First-principles data

Zn2Cd3MgSe6 (Cm), (001) in-plane biaxial strain of -1.5%, no out-of-plane cell relaxation; r²SCAN; calculated bandgap energy 1.54 eV
GaMnMoC (P-3m1); r²SCAN; calculated bandgap energy 0.00 eV
Sr2Rh2GeSi (P4mm), -2% biaxial strain in the (001) plane; GGA-PBEsol; calculated bandgap energy 0.00 eV
Sc2AsSb (P4/mmm), ordered P2/m structure with 67% unlike-atom pairs; GGA-PBEsol; calculated bandgap energy 0.00 eV
Ga2In2Te3S (Cmcm); HSE06; calculated bandgap energy 0.32 eV
V2ZrSe4Te2 (P3m1), without spin polarization; mBEEF; calculated bandgap energy 0.00 eV
PdZr6Se2 (P-62m); HSEsol; calculated bandgap energy 0.00 eV
CuNiPdY3Si3 (P-6), -1.2% biaxial strain parallel to (0001); HSE06; calculated bandgap energy 0.00 eV
NiAs-type niobium monosulfide (P6_3/mmc), uniaxially strained by +1.5% along [1-100]; HSE12; calculated bandgap energy 0.00 eV
MoNi5Al4 (P4/mmm), +1.5% biaxial strain in the (001) plane; MVS; calculated bandgap energy 0.00 eV
ZnRuLaSr3O8 (Amm2), +1.6% biaxial strain parallel to (100); GGA-PBEsol; calculated bandgap energy 0.45 eV
L10 RhV, uniaxially strained by +1% along [100]; TASK; calculated bandgap energy 0.00 eV
diamond-cubic Ge (Fd-3m); GGA-PBEsol; calculated bandgap energy 0.00 eV
SnCoMnHf (F-43m), at the lattice parameters of TiMnCoSn; LDA; calculated bandgap energy 0.00 eV
Al2Ta2O2BrCl7 (P1), at the lattice parameters of Ta2Ga2O2BrCl7; HSE06; calculated bandgap energy 0.00 eV
Hf3S2Se2Te2 (P3m1), +5.4% [1-100]/[0001] shear strain; HSE06+D3(BJ); calculated bandgap energy 0.00 eV
SnPb2ZnS4 (C2/m); LC-ωPBE (remark: doubtful: the step to a band edge, which was taken from another method's bands, may not hold here); calculated bandgap energy 4.57 eV
Al3Zn3Ta2 (Pmmm); MS-B86bl; calculated bandgap energy 0.00 eV
Ru5TaSi4 (P4/mmm); HSE06; calculated bandgap energy 0.00 eV
Pt2Ni2AgRu3 (Amm2); SG4; calculated bandgap energy 0.00 eV
Pd6SbTe2 (I4mm), at 10 GPa; HSE06; calculated bandgap energy 0.00 eV
Ag6O2ClBr (Cmmm); r²SCAN (remark: doubtful); calculated bandgap energy 0.00 eV
In2Al4As3P3 (P3m1), -1.5% biaxial strain in the (0001) plane; r²SCAN; calculated bandgap energy 0.96 eV
BaPtCdGa2 (I-4m2), -0.75% uniaxial strain along [110]; GGA-PBEsol; calculated bandgap energy 0.00 eV